First-principles data

* surface obtained by adding 2.8 Cl atoms per nm² to the bare (100) face of TiN, recoil ejection of Cl from the surface, one trajectory with 4.378 eV imparted along the outward normal to the topmost atom, Cl, held to the surface by 1 Cl-Ti bond, 0.71 nm² surface cell at 0 K: r²SCAN molecular dynamics (remark: the fragment may still share charge with the slab where its flight was stopped) gain in potential energy (at 10.63 fs) 0.64 eV, gain in potential energy (at 23.5 fs) 1.63 eV, gain in potential energy (at 38.79 fs) 2.38 eV, gain in potential energy (at 55.63 fs) 2.74 eV, gain in potential energy (at 72.47 fs) 2.82 eV
* clean W(110) surface, one impact of a neutral 5 eV H atom, arriving at 90° to the surface plane, directed at a point 0.1 Å from the highest tungsten atom, line of approach 0.10 Å from top W and 1.48 Å from W 2.1 Å down from the top, target at 0 K, depths beneath the host's outermost atom, negative toward the vacuum: r²SCAN molecular dynamics (remark: one trajectory, not a mean; leaves out the loss to the electrons, which may be larger) gain in potential energy (at 10.5 fs) -1.05 eV, gain in potential energy (at 50.5 fs) 0.06 eV
* hydrogen-terminated silicon (100)-(2×1) with singly capped dimer atoms, modified by adding 5.1 × 10¹⁴ cm⁻² of HCl, recoil ejection of SiCl3 from the surface, 1.18 nm² cell, 0 K, one simulation of a 4.402 eV kick along the outward normal to the whole SiCl$_{3}$ unit, which is anchored by 1 Si-Si bond and whose Si sits 1.07 Å below the top atom: r²SCAN molecular dynamics gain in potential energy (at 20.59 fs) 0.51 eV, gain in potential energy (at 44.79 fs) 1.30 eV, gain in potential energy (at 73.39 fs) 2.32 eV, gain in potential energy (at 112.99 fs) 3.39 eV, gain in potential energy (at 194.39 fs) 3.29 eV
* clean ($\bar{1}$11) surface of monoclinic HfO$_{2}$, one impact of a neutral 5 eV H atom, incident along the normal, aimed at a point 0.1 Å from the highest Hf atom, on a line that passes 1.69 Å from O at the top and 0.10 Å from Hf 0.9 Å below the top, slab at 0 K, depths below the host's highest atom, negative above it: r²SCAN molecular dynamics (remark: one trajectory, not a mean) gain in potential energy (at 0.3 fs) -0.03 eV, gain in potential energy (at 2.3 fs) -0.08 eV, gain in potential energy (at 4.3 fs) -0.19 eV, gain in potential energy (at 6.3 fs) 0.09 eV, gain in potential energy (at 9.2 fs) 4.91 eV, gain in potential energy (at 10 fs) 3.70 eV